{"formula": "SrI2", "sg": "Pbca", "xc": "the relaxation of a second structure type (r2SCAN)", "change in DFT band gap on going to the rutile structure [eV]": -0.26, "relative change in volume on going to the rutile phase [%]": 15.3}
{"formula": "Br2Sr", "sg": "Pnma, orthorhombic", "xc": "the relaxation of a second structure type (r2SCAN)", "change in DFT band gap on going to the rutile structure [eV]": -0.04, "relative change in volume on going to the rutile phase [%]": 11.8}